DFT results

monoclinic (P21/c) HfO2 with Mg on 6.25% of the cation sites and compensating vacancies on 3.12% of the O sites, clamped to the polar phase's (111) plane at +2% biaxial strain, in its own lowest orientation, one quasi-random Hf30Mg2O62 cell; r²SCAN+rVV10 (remark: not checked against measurements); min(apc, bpc, cpc): 4.943 Å; intermediate pseudocubic lattice parameter: 5.113 Å; longest edge of the pseudocubic cell: 5.273 Å